Computed values

[DD-r²SCANH] Ba4As2ClI (space group #10): calculated largest energy gap near the Fermi level = 2.283 eV, calculated electronic gap between occupied and empty levels = 2.283 eV
[DFT (r2SCAN)] Sc4GeTe3 (space group #65), antimony atom occupying a germanium lattice site (Sb_Ge), 1 in 4: average DOS within approximately ±0.4 eV of the Fermi level = 0.530 states/eV per atom
[PET-MAD-S 1.6 (machine-learned potential)] Y6RuSb2 (space group #189): average volume per atom = 27.3 Å³ per atom
[DFT (LDA)] (11-20) LaNiGe surface (space group #194), 4.1 Å film: calculated bandgap energy = 0.00 eV
[DFT (r2SCAN)] SrMg2Zn2 (space group #139): average volume per atom = 24.0 Å³ per atom
[vdW-DF3-opt2] Au7In3 (space group #165), mercury atom occupying a gold lattice site (Hg_Au) (next to 7 Au and 3 In), 1 in 42: average DOS within approximately ±0.4 eV of the Fermi level = 0.264 states/eV per atom
[DFT-PBEsol] Na2CdTiO4 (space group I-4), (100) surface, 5.1 Å film: specific surface energy = 0.70 J/m^2
[DFT (r2SCAN)] (001) Ti2Sn surface (space group #62), 8.6 Å film: average DOS within approximately ±0.2 eV of the Fermi level = 1.265 states/eV per atom